crystal & space group & system & theory & ground-state partial charge on gallium from Bader analysis [e] & shift in the QTAIM atomic charge of Ga from its value in the defect-free crystal [e] \\
\hline
wurtzite GaN & P63mc & Al on Ga's site next to a vacancy of Ga, charge -3, atom: Ga with 4 N at 1.85 to 1.99 Å, 3.1 Å from the defect & r²SCAN & 1.61 & 0.00 \\